First-principles data

the aqueous cleavage of the Si-O bond of Si(OH)3-OSiF3 (a cluster model of SiO2) by H3PO4, 3 further explicit waters, etchant at 1 mol/L, associative path
functional: ωB97M-V/SMD//B3LYP-D4
remark: this method missed its lab check
Gibbs free energy change for forming the intermediate adduct from the separated reactants at 25 °C: 29.2 kJ mol⁻¹